DFT results

DFT-r2SCAN predicts that Sc3PtN (space group Pm-3m) has a theoretical E_gap of 0.00 eV.